crystal	case	theory	remark	pre-modification mean ICOHP of the Ta-Ta back bonds that survive, at surface Ta that becomes bonded to 3 added O [eV]	back-bond strength as mean ICOHP after modification, intact Ta–Ta bonds of surface Ta bonded to 3 added O [eV]
initially bare Ta(110), after adsorbing 26.1 O per nm²	0.92 nm² cell	r²SCAN+rVV10	a rebuilt layer, which a real surface needn't reach; from a provisional projection	-2.14	-1.70